First-principles data

Formula & Space group & Case & Method & Plasma energy of the free electrons [eV] \\
\hline
La$_{2}$CoSn$_{4}$ & Amm2 & wavelength: 633, thickness: 10 & r2SCAN, from the optical spectrum & 2.08 \\